Computed values

- SrAgP (No. 194): HSEsol calculated VBM–CBM gap 0.84 eV